Relaxed structures from a DFT study of interstitial H near the interface of amorphous Al2O3 on monolayer MoS2

They can include metastable forms and reference structures, such as a clean host or a free molecule. Learned potentials proposed many of the starting structures, and made any amorphous part.

A periodic cell (Al60H9Mo16O94S32, net moment 1 μB), relaxed in r2SCAN+rVV10:
211
Lattice="12.6898 0 0 0 10.9897 0 0 0 19.6064" pbc="T T T"
S 0.27 1.705 1.545
S 3.483 1.697 1.473
S 6.641 1.699 1.467
S 9.806 1.693 1.475
S 5.054 4.447 1.467
S 1.877 4.45 1.48
S 8.216 4.452 1.458
S 11.399 4.454 1.468
S 0.297 7.202 1.455
S 3.482 7.186 1.468
S 6.639 7.196 1.477
S 9.801 7.21 1.468
S 1.906 9.932 1.505
S 5.067 9.936 1.476
S 8.221 9.94 1.478
S 11.369 9.942 1.489
Mo 1.898 0.795 3.035
Mo 5.061 0.781 3.027
Mo 8.216 0.784 3.029
Mo 11.378 0.772 3.049
Mo 0.297 3.55 3.048
Mo 3.47 3.53 3.026
Mo 6.639 3.532 3.023
Mo 9.794 3.536 3.011
Mo 1.882 6.286 3.019
Mo 5.059 6.27 3.03
Mo 8.223 6.277 3.021
Mo 11.397 6.301 3.011
Mo 0.272 9.018 3.023
Mo 3.496 9.006 3.031
Mo 6.644 9.022 3.037
Mo 9.803 9.031 3.042
S 11.378 4.479 4.541
S 1.881 9.923 4.544
S 0.296 1.704 4.594
S 3.487 1.699 4.574
S 6.637 1.703 4.584
S 9.797 1.711 4.581
S 5.056 4.439 4.585
S 8.222 4.449 4.577
S 1.892 4.465 4.583
S 0.297 7.196 4.575
S 3.473 7.182 4.586
S 6.644 7.187 4.59
S 9.81 7.196 4.578
S 5.062 9.943 4.591
S 8.22 9.946 4.596
S 11.396 9.936 4.596
H 2.132 10.609 6.511
H 10.895 3.738 6.614
H 8.467 6.933 6.795
H 9.311 1.512 7.034
H 3.32 2.337 7.29
O 2.339 2.649 7.335
O 11.438 3.573 7.399
O 2.408 10.893 7.402
O 11.738 6.568 7.749
O 8.624 6.871 7.75
O 10.632 9.136 7.687
O 12.447 0.619 7.82
O 4.797 2.057 7.767
O 9.652 1.654 7.925
O 0.85 8.912 7.872
O 6.768 4.555 8.048
Al 1.452 1.284 8.137
O 3.989 4.811 8.089
O 1.196 5.359 8.084
Al 10.313 7.551 8.239
Al 12.082 9.862 8.231
Al 11.454 2.01 8.335
Al 12.169 4.947 8.274
Al 0.894 7.178 8.317
O 2.827 7.585 8.321
Al 5.37 3.607 8.402
Al 2.37 4.09 8.408
O 4.646 9.898 8.431
Al 2.632 9.394 8.462
Al 7.222 6.078 8.646
O 5.721 7.145 8.596
Al 5.265 0.622 8.664
Al 4.069 6.435 8.768
O 6.936 1.069 9.093
O 0.414 2.751 9.093
Al 8.644 1.413 9.422
Al 5.627 8.741 9.377
O 2.354 1.119 9.633
O 11.605 4.86 9.932
O 10.876 1.969 10.03
O 0.325 7.318 10.015
O 10.169 7.255 9.954
O 12.092 9.91 10.021
O 2.63 3.742 10.107
O 9.432 0.035 10.21
O 5.307 3.401 10.198
O 2.248 9.673 10.226
O 6.977 9.344 10.278
O 7.659 6.199 10.362
O 4.908 0.605 10.458
O 3.758 6.147 10.51
Al 1.571 2.381 10.605
O 8.066 2.569 10.665
Al 11.724 3.331 10.81
Al 11.596 6.482 10.84
Al 3.188 0.198 10.931
Al 11.258 0.264 10.857
Al 6.243 1.927 10.883
O 4.73 8.56 10.882
Al 0.666 8.863 10.915
Al 4.018 4.426 11.097
Al 8.3 10.11 11.145
O 0.191 0.957 11.372
Al 8.977 7.171 11.378
Al 3.494 7.555 11.622
O 0.514 3.275 11.821
Al 6.862 5.618 11.828
Al 5.691 9.921 11.781
O 9.228 8.852 11.928
O 7.086 0.181 12.016
O 2.627 1.677 12.111
Al 8.841 3.132 12.118
O 10.549 3.581 12.123
O 1.842 7.958 12.138
O 10.289 6.273 12.168
O 5.332 4.964 12.317
O 12.623 5.72 12.281
O 12.119 8.397 12.314
O 3.979 10.379 12.389
O 10.707 10.828 12.54
O 5.894 2.287 12.648
O 2.921 4.346 12.608
O 7.723 4.323 12.724
O 7.77 6.806 12.784
Al 0.806 1.544 12.912
Al 1.062 4.44 13.106
Al 10.65 9.111 13.118
O 8.847 1.792 13.228
Al 10.976 4.994 13.171
Al 0.574 7.17 13.16
O 6.256 9.012 13.223
O 4.09 7.13 13.273
Al 3.253 2.706 13.623
Al 10.353 1.056 13.736
Al 7.102 1.246 13.653
O 1.452 0.022 13.763
Al 6.084 3.821 13.754
Al 3.196 10.796 13.848
Al 3.51 5.571 13.979
O 12.036 1.569 14.074
O 1.511 2.855 14.13
O 1.668 5.868 14.125
Al 8.126 5.745 14.156
Al 4.969 8.348 14.199
O 12.229 4.369 14.341
O 9.658 4.832 14.366
O 4.328 3.896 14.545
O 9.511 8.604 14.533
O 3.793 1.266 14.626
O 12.223 7.149 14.683
O 6.576 5.259 14.828
Al 7.533 9.137 14.795
O 6.997 10.898 14.833
O 6.897 2.611 14.851
O 3.705 9.468 14.913
O 11.732 9.737 14.875
Al 0.306 10.917 15.083
O 9.818 0.436 15.242
Al 12.611 2.822 15.393
O 6.08 8.246 15.541
Al 0.074 5.638 15.709
O 3.794 6.003 15.722
O 8.447 6.569 15.795
Al 10.084 7.159 15.863
Al 12.591 8.349 16.012
Al 9.912 4.36 16.088
O 1.2 9.584 16.123
Al 10.08 9.815 16.065
O 0.535 1.269 16.244
O 10.822 2.832 16.244
Al 4.13 1.405 16.378
Al 4.306 4.412 16.438
O 11.02 5.701 16.425
O 0.683 4.104 16.521
Al 2.923 9.52 16.495
O 8.299 9.62 16.464
Al 7.017 2.747 16.621
Al 7.066 5.49 16.627
Al 7.11 0.014 16.684
Al 9.879 1.404 16.715
O 1.024 6.955 16.683
O 3.333 2.916 16.779
O 8.333 4.128 16.818
O 10.958 8.364 16.8
O 5.769 1.295 16.898
Al 2.742 6.636 17.02
O 5.879 4.076 17.058
O 3.043 0.179 17.179
O 8.189 1.442 17.169
Al 5.611 8.081 17.23
O 3.681 8.16 17.338
O 10.615 0.003 17.499
Al 1.998 3.74 17.601
Al 1.404 0.771 17.674
O 6.306 6.628 17.719
O 6.003 9.782 17.733
O 2.974 5.143 17.905
H 11.393 10.836 18.073
H 5.517 10.205 18.452
O 1.538 2.33 18.579
O 0.359 10.736 18.569
H 0.63 10.15 19.279
H 0.967 2.327 19.377

A periodic cell (Al60H9Mo16O94S32, charge -1), relaxed in r2SCAN+rVV10:
211
Lattice="12.6898 0 0 0 10.9897 0 0 0 19.6064" pbc="T T T"
S 3.817 1.459 1.522
S 6.981 1.458 1.512
S 10.163 1.455 1.513
S 2.236 4.214 1.544
S 5.406 4.207 1.53
S 8.578 4.214 1.541
S 11.754 4.219 1.53
S 0.635 6.947 1.531
S 3.831 6.943 1.531
S 10.15 6.923 1.541
S 2.239 9.688 1.528
S 5.403 9.691 1.52
S 8.542 9.715 1.47
S 11.747 9.7 1.502
S 0.634 1.456 1.586
S 7.007 6.934 1.552
Mo 10.138 8.804 2.966
Mo 2.242 0.536 3.086
Mo 5.402 0.536 3.076
Mo 8.567 0.531 3.059
Mo 11.738 0.523 3.08
Mo 0.655 3.294 3.098
Mo 3.821 3.287 3.09
Mo 6.986 3.273 3.082
Mo 10.168 3.277 3.079
Mo 2.234 6.041 3.085
Mo 5.41 6.024 3.099
Mo 8.608 6.014 3.143
Mo 11.725 6.031 3.123
Mo 0.626 8.782 3.074
Mo 3.829 8.774 3.082
Mo 7.003 8.794 3.071
S 0.639 1.441 4.646
S 3.821 1.448 4.636
S 6.992 1.435 4.64
S 10.159 1.438 4.621
S 2.239 4.221 4.645
S 11.761 4.189 4.622
S 3.822 6.949 4.647
S 0.652 6.962 4.648
S 2.223 9.677 4.615
S 5.416 9.697 4.636
S 8.607 9.669 4.615
S 11.7 9.654 4.614
S 5.408 4.189 4.652
S 8.575 4.154 4.656
S 6.988 6.965 4.654
S 10.166 6.729 4.888
H 10.192 5.595 5.727
H 1.918 10.759 6.573
H 8.242 7.185 6.8
H 8.79 1.611 6.925
H 3.148 2.374 7.31
O 11.299 3.58 7.324
O 2.186 2.702 7.368
O 2.174 0.008 7.476
O 11.605 6.605 7.74
O 8.47 7.01 7.728
O 10.494 9.209 7.71
O 12.237 0.725 7.812
O 9.28 1.616 7.751
O 4.674 2.137 7.785
O 0.682 8.959 7.879
Al 11.033 2.054 8.02
O 6.632 4.653 8.014
O 3.857 4.903 8.044
O 1.036 5.404 8.05
Al 1.217 1.418 8.243
Al 11.975 4.896 8.178
Al 10.193 7.605 8.209
Al 11.941 9.954 8.229
Al 0.699 7.199 8.291
O 2.68 7.658 8.31
Al 5.239 3.701 8.385
Al 2.227 4.175 8.393
O 4.5 9.995 8.416
Al 2.436 9.457 8.457
Al 7.09 6.175 8.609
O 5.584 7.239 8.57
Al 5.133 0.704 8.679
Al 3.932 6.519 8.739
O 6.795 1.172 9.136
O 0.434 2.841 9.237
Al 8.542 1.508 9.401
Al 5.469 8.828 9.356
O 2.238 1.193 9.688
O 10.623 2.014 9.773
O 11.536 4.81 9.901
O 10.074 7.257 9.912
O 0.182 7.362 10.009
O 11.984 10.02 10.031
O 2.652 3.899 10.086
O 9.267 0.075 10.166
O 5.242 3.505 10.189
O 6.822 9.432 10.249
O 2.092 9.738 10.233
O 7.552 6.285 10.319
O 4.795 0.654 10.483
O 3.693 6.26 10.504
Al 1.644 2.587 10.615
O 7.973 2.655 10.649
Al 11.763 3.147 10.66
Al 11.489 6.395 10.747
Al 11.023 0.344 10.778
Al 6.167 2.015 10.849
Al 3.07 0.238 10.928
O 4.58 8.673 10.873
Al 0.513 8.903 10.902
Al 3.99 4.562 11.102
Al 8.159 10.153 11.12
Al 8.909 7.204 11.325
O 12.45 1.274 11.369
Al 3.375 7.642 11.623
Al 5.564 10.039 11.74
O 0.524 3.398 11.815
Al 6.805 5.696 11.792
O 9.128 8.892 11.851
O 6.991 0.259 12.001
O 10.542 3.518 12.048
O 2.528 1.769 12.101
Al 8.803 3.2 12.071
O 10.181 6.236 12.094
O 1.714 8.007 12.128
O 5.283 5.066 12.305
O 12.522 5.796 12.267
O 12.011 8.521 12.335
O 3.849 10.454 12.404
O 10.527 10.906 12.505
O 5.805 2.37 12.619
O 2.85 4.476 12.62
O 7.667 4.393 12.682
O 7.709 6.873 12.754
Al 0.645 1.701 12.855
Al 0.974 4.546 13.097
Al 10.91 4.962 13.083
Al 0.411 7.262 13.14
Al 10.509 9.206 13.059
O 8.746 1.883 13.21
O 6.156 9.103 13.167
O 3.969 7.22 13.303
Al 7.018 1.326 13.619
Al 3.152 2.793 13.603
O 1.314 0.136 13.668
Al 10.256 1.15 13.704
Al 6.035 3.899 13.695
Al 3.056 10.902 13.846
Al 3.36 5.683 14.01
O 11.94 1.646 14.086
O 1.428 2.953 14.126
Al 8.082 5.788 14.105
O 1.53 5.975 14.143
Al 4.87 8.482 14.158
O 12.148 4.432 14.316
O 9.6 4.839 14.311
O 4.283 3.965 14.489
O 9.401 8.725 14.475
O 3.66 1.368 14.638
O 12.049 7.235 14.673
O 6.815 2.693 14.823
O 6.52 5.329 14.804
Al 7.451 9.219 14.758
O 6.896 10.979 14.801
O 3.617 9.586 14.903
O 11.634 9.842 14.877
Al 0.202 0.046 15.031
O 9.722 0.53 15.218
Al 12.552 2.911 15.391
O 5.985 8.324 15.491
Al 0.008 5.726 15.679
O 8.436 6.631 15.719
O 3.614 5.966 15.802
Al 10.089 7.213 15.769
Al 9.867 4.423 16.046
Al 12.5 8.467 15.985
O 1.129 9.692 16.05
Al 9.985 9.892 16.025
O 0.477 1.355 16.224
O 10.767 2.9 16.248
Al 4.36 4.419 16.267
Al 4.032 1.509 16.39
O 10.965 5.754 16.404
O 8.201 9.705 16.43
O 0.635 4.195 16.487
Al 2.834 9.605 16.483
Al 7.019 0.099 16.646
Al 6.972 2.829 16.59
Al 7.051 5.583 16.591
O 0.922 7.084 16.628
Al 9.808 1.479 16.696
O 3.302 3.08 16.808
O 8.29 4.202 16.781
O 10.859 8.443 16.762
O 5.686 1.395 16.869
O 5.858 4.168 17.047
O 8.112 1.517 17.147
Al 2.6 6.702 17.105
O 2.964 0.272 17.177
Al 5.527 8.158 17.185
O 3.596 8.226 17.302
O 10.53 0.071 17.475
Al 1.927 3.891 17.628
Al 1.318 0.857 17.664
O 6.279 6.729 17.663
O 5.898 9.867 17.68
H 11.312 10.894 18.039
O 2.621 5.355 18.174
H 5.443 10.275 18.427
O 1.468 2.423 18.545
O 0.325 10.744 18.514
H 0.479 10.299 19.348
H 1.071 2.398 19.436

A periodic cell (Al60H9Mo16O94S32, charge -1), relaxed in r2SCAN+rVV10:
211
Lattice="12.6898 0 0 0 10.9897 0 0 0 19.6064" pbc="T T T"
S 9.858 1.656 1.422
S 8.249 4.455 1.406
S 3.523 1.704 1.478
S 6.687 1.69 1.45
S 1.909 4.444 1.52
S 5.095 4.45 1.456
S 11.485 4.458 1.476
S 0.348 7.189 1.479
S 3.531 7.192 1.469
S 6.695 7.192 1.471
S 9.876 7.185 1.483
S 1.958 9.947 1.506
S 5.116 9.936 1.474
S 8.282 9.914 1.466
S 11.425 9.931 1.492
S 0.32 1.728 1.569
Mo 9.844 3.518 2.894
Mo 5.111 0.783 3.025
Mo 8.275 0.769 3.002
Mo 11.419 0.774 3.043
Mo 3.536 3.535 3.036
Mo 6.692 3.532 2.999
Mo 1.951 6.294 3.038
Mo 5.113 6.271 3.027
Mo 8.279 6.254 3.01
Mo 0.341 9.028 3.028
Mo 3.544 9.014 3.037
Mo 6.702 9.021 3.033
Mo 9.863 9.017 3.045
Mo 1.948 0.801 3.051
Mo 0.332 3.58 3.116
Mo 11.478 6.261 3.066
S 9.847 1.753 4.548
S 8.323 4.417 4.542
S 0.334 1.69 4.617
S 3.543 1.703 4.59
S 6.704 1.704 4.563
S 5.134 4.441 4.587
S 1.969 4.476 4.616
S 0.371 7.213 4.599
S 3.543 7.191 4.599
S 6.708 7.177 4.582
S 9.852 7.183 4.59
S 1.939 9.932 4.562
S 5.121 9.944 4.592
S 8.281 9.948 4.593
S 11.447 9.939 4.599
S 11.599 4.572 4.796
H 12.573 5.127 5.659
H 2.022 10.659 6.568
H 8.413 6.906 6.761
H 9.049 1.772 6.984
H 3.214 2.332 7.297
O 2.249 2.643 7.368
O 11.406 3.52 7.362
O 2.298 10.912 7.466
O 11.677 6.579 7.727
O 8.554 6.879 7.721
O 10.566 9.149 7.685
O 12.36 0.646 7.842
O 9.457 1.6 7.84
O 4.734 2.046 7.791
O 0.773 8.899 7.878
O 6.671 4.562 8.029
Al 11.228 2.015 8.14
O 3.884 4.797 8.109
O 1.1 5.348 8.094
Al 1.348 1.319 8.236
Al 12.033 4.889 8.163
Al 10.253 7.551 8.204
Al 12.018 9.876 8.228
Al 0.792 7.148 8.312
O 2.754 7.58 8.33
Al 5.277 3.61 8.405
O 4.573 9.897 8.442
Al 2.236 4.067 8.475
Al 2.538 9.383 8.47
Al 7.153 6.08 8.613
O 5.646 7.143 8.593
Al 5.183 0.616 8.692
Al 3.988 6.423 8.769
O 6.854 1.073 9.13
O 0.518 2.773 9.239
Al 8.576 1.403 9.396
Al 5.556 8.735 9.378
O 2.369 1.109 9.676
O 10.852 1.937 9.904
O 11.595 4.829 9.888
O 10.132 7.23 9.916
O 0.267 7.315 10.023
O 12.045 9.912 10.02
O 9.381 0.035 10.178
O 5.29 3.4 10.207
O 2.668 3.77 10.161
O 2.187 9.658 10.246
O 7.626 6.203 10.322
O 6.92 9.348 10.258
O 4.883 0.555 10.507
O 3.737 6.168 10.532
O 8.048 2.572 10.64
Al 1.653 2.407 10.659
Al 11.819 3.246 10.669
Al 11.215 0.292 10.811
Al 11.558 6.406 10.771
Al 6.23 1.929 10.866
O 4.679 8.575 10.9
Al 0.602 8.856 10.917
Al 3.154 0.152 10.955
Al 4.03 4.458 11.12
Al 8.26 10.1 11.111
Al 8.965 7.153 11.334
O 0.123 0.973 11.391
Al 3.451 7.563 11.644
O 0.533 3.268 11.848
Al 6.867 5.615 11.793
Al 5.657 9.954 11.759
O 9.202 8.839 11.872
O 7.081 0.183 12.008
O 10.596 3.514 12.039
O 2.632 1.679 12.145
Al 8.872 3.126 12.066
O 10.261 6.22 12.115
O 1.793 7.943 12.151
O 5.346 4.975 12.308
O 12.598 5.717 12.27
O 12.084 8.434 12.336
O 3.937 10.358 12.429
O 10.654 10.847 12.511
O 5.892 2.288 12.636
O 2.907 4.391 12.649
O 7.739 4.319 12.684
O 7.768 6.802 12.752
Al 0.765 1.566 12.913
Al 1.036 4.449 13.109
Al 10.978 4.931 13.101
Al 10.591 9.137 13.062
O 8.841 1.813 13.211
Al 0.494 7.183 13.152
O 6.239 9.028 13.196
O 4.045 7.141 13.322
Al 7.107 1.254 13.633
Al 3.234 2.716 13.63
Al 10.342 1.07 13.722
Al 6.109 3.824 13.709
O 1.431 0.045 13.77
Al 3.169 10.828 13.88
Al 3.428 5.603 14.024
O 12.023 1.569 14.092
O 1.506 2.868 14.149
Al 8.147 5.73 14.111
O 1.596 5.892 14.156
Al 4.947 8.401 14.18
O 12.214 4.357 14.324
O 9.669 4.792 14.321
O 4.359 3.893 14.51
O 9.486 8.656 14.486
O 3.765 1.297 14.666
O 12.128 7.159 14.684
O 6.903 2.622 14.835
O 6.593 5.259 14.81
Al 7.525 9.148 14.772
O 6.977 10.91 14.816
O 3.701 9.507 14.94
O 11.722 9.762 14.904
Al 0.291 10.944 15.094
O 9.798 0.449 15.228
Al 12.621 2.836 15.401
O 6.063 8.251 15.514
Al 0.084 5.649 15.686
O 8.498 6.571 15.727
O 3.691 5.901 15.809
Al 10.156 7.14 15.779
Al 12.573 8.38 16.009
Al 10.062 9.814 16.041
Al 9.938 4.352 16.052
O 1.195 9.611 16.132
O 10.834 2.826 16.247
O 0.537 1.288 16.256
Al 4.421 4.351 16.295
Al 4.11 1.437 16.42
O 11.036 5.68 16.412
O 8.278 9.63 16.445
O 0.705 4.121 16.5
Al 2.912 9.534 16.517
Al 7.047 2.757 16.603
Al 7.121 5.511 16.599
O 0.997 6.999 16.645
Al 7.097 0.025 16.665
Al 9.882 1.403 16.706
O 3.371 3.002 16.827
O 8.363 4.135 16.79
O 10.929 8.361 16.78
O 5.765 1.322 16.891
O 5.93 4.094 17.054
Al 2.68 6.63 17.115
O 3.032 0.205 17.208
O 8.189 1.446 17.158
Al 5.605 8.084 17.206
O 3.674 8.153 17.33
O 10.603 10.987 17.485
Al 1.996 3.818 17.643
Al 1.387 0.799 17.695
O 6.351 6.65 17.678
O 5.978 9.792 17.706
H 11.374 10.829 18.067
O 2.728 5.272 18.169
H 5.522 10.199 18.453
O 1.539 2.363 18.576
O 0.347 10.749 18.575
H 0.603 10.201 19.32
H 1.01 2.365 19.403

A periodic cell (Al60H9Mo16O94S32, charge -1), relaxed in r2SCAN+rVV10:
211
Lattice="12.6898 0 0 0 10.9897 0 0 0 19.6064" pbc="T T T"
S 1.874 4.574 1.433
S 5.073 4.605 1.449
S 3.531 7.368 1.401
S 3.482 1.842 1.471
S 6.657 1.867 1.469
S 9.823 1.88 1.498
S 8.245 4.621 1.472
S 11.412 4.639 1.505
S 0.276 7.381 1.493
S 6.665 7.371 1.464
S 9.834 7.373 1.508
S 1.891 10.082 1.53
S 5.077 10.109 1.467
S 8.242 10.114 1.485
S 11.387 10.1 1.535
S 0.27 1.869 1.56
Mo 1.94 6.451 2.885
Mo 5.071 0.949 3.026
Mo 1.895 0.952 3.049
Mo 8.227 0.956 3.04
Mo 3.478 3.691 3.002
Mo 6.651 3.7 3.022
Mo 5.069 6.443 3.002
Mo 8.222 6.448 3.031
Mo 3.512 9.154 3.016
Mo 6.654 9.198 3.035
Mo 11.387 0.955 3.074
Mo 0.305 3.721 3.062
Mo 9.818 3.721 3.05
Mo 11.412 6.478 3.096
Mo 0.26 9.161 3.106
Mo 9.799 9.205 3.073
S 1.906 4.688 4.545
S 0.311 1.879 4.618
S 3.49 1.873 4.574
S 6.641 1.877 4.592
S 9.798 1.89 4.605
S 5.053 4.613 4.563
S 8.219 4.622 4.597
S 11.406 4.63 4.608
S 3.443 7.328 4.553
S 6.628 7.36 4.589
S 9.778 7.365 4.612
S 1.913 10.083 4.562
S 5.061 10.104 4.586
S 8.21 10.123 4.616
S 11.376 10.131 4.637
S 0.122 7.466 4.866
H 11.853 8.017 5.717
H 2.069 10.614 6.565
H 8.41 6.898 6.779
H 9.08 1.786 7.012
H 3.231 2.274 7.297
O 11.421 3.458 7.332
O 2.266 2.584 7.365
O 2.325 10.854 7.474
O 11.69 6.521 7.72
O 8.568 6.83 7.733
O 10.598 9.08 7.677
O 12.382 0.584 7.838
O 4.755 1.989 7.788
O 9.489 1.548 7.851
O 0.793 8.836 7.874
O 6.696 4.5 8.026
O 3.91 4.74 8.1
Al 12.048 4.827 8.131
O 1.116 5.288 8.077
Al 1.369 1.259 8.235
Al 11.269 1.968 8.154
Al 10.27 7.49 8.217
Al 12.042 9.819 8.234
Al 0.821 7.084 8.316
O 2.775 7.519 8.335
Al 5.3 3.551 8.405
O 4.605 9.839 8.43
Al 2.262 4.016 8.458
Al 2.562 9.323 8.469
Al 7.173 6.016 8.622
O 5.672 7.083 8.585
Al 5.209 0.559 8.688
Al 4.016 6.365 8.764
O 6.879 1.016 9.126
O 0.516 2.701 9.233
Al 8.6 1.345 9.403
Al 5.588 8.679 9.365
O 2.385 1.054 9.675
O 10.87 1.876 9.916
O 11.614 4.771 9.87
O 10.147 7.168 9.924
O 0.284 7.255 10.02
O 12.06 9.848 10.021
O 2.678 3.711 10.145
O 5.31 3.346 10.208
O 2.205 9.6 10.24
O 9.402 10.961 10.181
O 7.636 6.134 10.333
O 6.948 9.286 10.254
O 4.9 0.503 10.5
O 3.764 6.103 10.523
O 8.064 2.51 10.647
Al 1.664 2.349 10.655
Al 11.83 3.196 10.67
Al 11.234 0.23 10.818
Al 11.578 6.341 10.771
Al 6.246 1.868 10.873
O 4.703 8.518 10.878
Al 0.622 8.795 10.918
Al 3.171 0.099 10.951
Al 4.042 4.39 11.115
Al 8.28 10.04 11.116
Al 8.978 7.087 11.343
O 0.144 0.898 11.397
Al 3.473 7.511 11.621
O 0.546 3.205 11.845
Al 6.872 5.547 11.807
Al 5.674 9.886 11.756
O 9.216 8.775 11.881
O 7.094 0.123 12.007
O 10.609 3.462 12.039
O 2.643 1.613 12.144
Al 8.884 3.07 12.073
O 10.284 6.162 12.122
O 1.816 7.884 12.138
O 5.346 4.911 12.329
O 12.621 5.653 12.27
O 12.109 8.369 12.341
O 3.953 10.289 12.413
O 10.67 10.778 12.517
O 5.899 2.229 12.643
O 2.929 4.306 12.631
O 7.748 4.255 12.689
O 7.783 6.737 12.758
Al 0.789 1.498 12.913
Al 1.066 4.383 13.108
Al 10.997 4.871 13.106
Al 10.612 9.064 13.063
O 8.857 1.751 13.214
Al 0.536 7.115 13.15
O 6.257 8.965 13.196
O 4.077 7.085 13.275
Al 7.119 1.195 13.635
Al 3.256 2.653 13.644
Al 10.357 1.005 13.722
Al 6.097 3.761 13.744
O 1.449 10.965 13.773
Al 3.188 10.749 13.866
Al 3.502 5.527 13.985
O 12.038 1.506 14.091
Al 8.162 5.66 14.113
O 1.647 5.814 14.146
O 1.52 2.799 14.151
Al 4.969 8.313 14.178
O 12.237 4.3 14.328
O 9.684 4.724 14.321
O 9.516 8.572 14.495
O 3.8 1.213 14.642
O 4.343 3.844 14.552
O 12.197 7.101 14.689
O 6.909 2.553 14.842
O 6.611 5.196 14.805
Al 7.542 9.086 14.77
O 7.002 10.847 14.817
O 3.716 9.426 14.928
O 11.739 9.7 14.918
Al 0.311 10.878 15.096
O 9.814 0.388 15.229
Al 12.627 2.769 15.397
O 6.09 8.191 15.515
Al 0.098 5.584 15.684
O 3.805 5.952 15.72
O 8.502 6.496 15.738
Al 10.143 7.09 15.805
Al 12.596 8.311 16.017
Al 10.091 9.758 16.047
Al 9.935 4.297 16.056
O 1.217 9.537 16.136
O 10.841 2.772 16.247
O 0.553 1.224 16.256
Al 4.142 1.352 16.39
Al 4.326 4.362 16.434
O 11.044 5.628 16.403
O 8.306 9.564 16.442
O 0.703 4.057 16.516
Al 2.937 9.471 16.508
Al 7.034 2.694 16.61
Al 7.103 5.437 16.592
Al 9.889 1.347 16.703
O 1.036 6.91 16.671
Al 7.124 10.949 16.667
O 3.355 2.868 16.79
O 8.357 4.069 16.795
O 10.954 8.298 16.791
O 5.784 1.243 16.896
O 5.904 4.03 17.044
Al 2.751 6.588 17.016
O 3.057 0.129 17.198
O 8.2 1.388 17.161
Al 5.633 8.025 17.207
O 3.701 8.104 17.335
O 10.613 10.934 17.491
Al 2.014 3.694 17.601
Al 1.413 0.722 17.686
O 6.355 6.581 17.685
O 6.016 9.725 17.718
O 2.992 5.097 17.901
H 11.399 10.784 18.059
H 5.541 10.141 18.448
O 1.553 2.285 18.579
O 0.349 10.693 18.564
H 0.593 10.15 19.317
H 0.983 2.3 19.381
